Computed values

According to r²SCAN+DMFT at 600 K, paramagnetic, with an assumed rate for phonons, Y2Ru2O7 (yttrium ruthenate) (No. 227) (double counting: following, bands: r2scan, kelvin: 600) has a ρ_DMFT(600 K) of 1006 uOhm cm and a DFT+DMFT thermopower S(600 K) of 11.9 μV/K. According to r²SCAN+DMFT at 600 K with a fixed double counting, paramagnetic, with an assumed rate for phonons, VCo (No. 221) (remark: with mostly assumed scattering) has a ρ_DMFT(600 K) of 35 uOhm cm.